{"compound": "Ru substituting on the Si sublattice at the symmetric Σ9 (221)[1-10] tilt grain boundary in C1 (fluorite) CoSi2", "system": "1 solute atom per 1.27 nm²", "method": "GGA-PBEsol", "remark": "not checked against measurements; the solute relaxes over 1 Å off that site", "minimum segregation energy over all sites, relative to a substitutional site in bulk CoSi2 (negative if bound) [eV]": -1.41}